{"formula": "silicon-I", "case": "Bi-vacancy pair (Bi(Si)–V(Si)), charge -1, spin 1, about C3v symmetry, nucleus: Si with 3 Si at 2.34 Å and 1 Bi at 2.71 Å, 4.51 Å from the atom with the most spin, mean of 3 alike", "xc": "HSE06", "remark": "the isotropic part lacks core polarization", "isotropic HFCC of ²⁹Si [MHz]": -14.4, "silicon-29 dipolar hyperfine coupling constant (A∥ − A_iso)/2 [MHz]": -3.40}
{"formula": "hydroxylated wurtzite ZnO(0001), with 5.6 bridging OH per nm²", "case": "reaction O-ZnCl* + H2O → O-Zn(OH)* + HCl (co-reactant's ligand exchange; following O-H* + ZnCl2 → O-ZnCl* + HCl; the grafted Zn is bonded to one O and one OH of the surface), 1.08 nm² cell", "xc": "HSE06-D3(BJ)//r²SCAN+rVV10", "remark": "other bonds change too; the polar slab has an unscreened field; the reference surface relaxed to a lower form; the surface rearranged as it relaxed", "calculated HOMO–LUMO gap of the thin slab after reaction (including surface states, any gaseous by-product removed) [eV]": 2.81, "position of the slab's highest filled level on the vacuum scale following the reaction and release of any volatile product [eV]": -6.17, "slab LUMO energy relative to vacuum after the reaction step (any gaseous product removed) [eV]": -3.36}
{"formula": "HfZrO4", "sg": "Pc", "case": "W on Hf's site next to interstitial H, net spin 2 μB at charge +1 and 1 μB at charge 0, in a metastable form at charge +1", "xc": "r2SCAN", "remark": "a lower electronic state was found; such energies were too low in their lab check", "optical ionization energy (vertical) for electron detrapping from charge 0 [eV]": 4.40}
{"formula": "monoclinic ZrO2", "sg": "P21/c", "case": "Ga on Zr's site next to Nb on Zr's site, charge -1, spin 1/2, about C1 symmetry, nucleus: O with 1 Nb at 2.13 Å and 3 Zr at 2.16 to 2.28 Å, 2.13 Å from the atom with the most spin", "xc": "r²SCAN on HSE06 geometries", "¹⁷O quadrupole coupling constant [MHz]": 1.13, "net spin within the atom's Voronoi cell [electrons]": 0.022}
{"formula": "Ga_Ti defect 0.4 Å beneath the Si/Ti-terminated (210) surface of TiSi", "case": "lattice parameters b < c < a", "xc": "rev-vdW-DF2", "Ga z-coordinate relative to the top atoms of the clean slab (positive towards vacuum) [Å]": -0.33, "off-center displacement of Ga [Å]": 0.18, "nearest-neighbor Ga–Si distance [Å]": 2.53, "nearest-neighbor Ga–Ti distance [Å]": 3.04, "QTAIM charge of Ga [e]": 0.16, "Δr_max (host atoms) [Å]": 0.11}
{"formula": "EtOH adsorbed on bare amorphous HfO2", "case": "not dissociated, surface concentration 0.84E14 cm-2", "xc": "RPBE-D3//r²SCAN+rVV10", "remark": "not checked against measurements; one small patch, and a learned potential made the glass; at best metastable, as a reacted form is lower in r2SCAN+rVV10", "Ead (negative values indicate attraction to the surface) [eV]": -1.61}
{"formula": "a-InGaZnO (In:Ga:Zn = 1:1:4)", "case": "12 non-hydroxyl O atoms (those within 4 Å of the defect) at interstitial H (charge -1; as a hydroxyl; nearest metals Ga at 2.5 Å, Zn at 2.6 Å, Zn at 2.6 Å, Zn at 2.9 Å and Ga at 2.9 Å)", "xc": "r2SCAN", "remark": "not checked against measurements; a learned potential made the glass; it may ionize in a larger cell; metals trap two of the electrons, and in HSE06 such forms are almost never as stable as charge +1; without the cell's charged background, about 0.2 eV higher per unit of positive charge", "initial-state contribution to the mean oxygen 1s binding-energy shift from the same atoms in the absence of the defect [eV]": -0.10}
{"formula": "gas-phase dissociative electron attachment e⁻ + ScCp2(SiH3) → ScCp2 + SiH3⁻", "xc": "PBE0-D3(BJ)//ωB97X-D3(BJ)", "remark": "not checked against measurements", "Eth (thermochemical, 0 K) [eV]": 1.10}
{"formula": "polar orthorhombic (Pca21) HfO2 with La on 6.25% of the cation sites and compensating vacancies on 1.56% of the O sites", "case": "(001) film with εxx = εyy = -1% in the film plane, one Hf30La2O63 SQS supercell, homogeneous reversal, former spacer layers carrying the polarization afterwards and former polar layers acting as spacers", "xc": "PBEsol", "remark": "the same calculation in r2SCAN+rVV10 missed its lab check; real films switch at far lower fields", "intrinsic coercive field for forward switching, from the steepest slope of the energy path [MV/cm]": 13.8, "intrinsic coercive field for backward switching, from the steepest slope of the energy path [MV/cm]": 7.8}
{"formula": "N/Rh(111) with 12.1 N atoms nm⁻² adsorbed on the originally clean surface", "case": "reaction 1/2 N2(g) → N(surface), 0.75 nm² slab cell", "xc": "rev-vdW-DF2//r²SCAN+rVV10", "remark": "r2SCAN+rVV10 missed its lab check; a rebuilt layer, which a real surface needn't reach; r2SCAN+rVV10's magnetism here may be an artefact", "average ΔE of reaction over the coverage range from zero to the present coverage [eV]": 0.33, "interval-averaged reaction energy (coverage from 8.0/nm² to the current coverage) [eV]": 0.99}
{"formula": "ligand-exchange equilibrium [Pt(OH)4(H2O)2] + C3H4N2 ⇌ [Pt(C3H4N2)(OH)4(H2O)] + H2O in water", "case": "ligand, in any protonation state: imidazole", "xc": "DLPNO-CCSD(T)/CBS//B3LYP-D4 plus ωB97M-V/SMD solvation with no outer waters", "remark": "not checked against measurements, and ωB97M-V/SMD's mean absolute error on binding constants is 9.3 log units", "log10(Keq) at T = 25 °C": 12.6}
{"formula": "a-InGaZnO (In:Ga:Zn = 2:1:3)", "case": "In atom (bonded to 5 O at 2.09 to 2.22 Å), undefected host, quenched structure no. 3", "xc": "LAK on r²SCAN geometries", "remark": "such values missed their lab check, which had only other elements; a learned potential made the glass", "indium-115 quadrupolar coupling C_Q [MHz]": 70}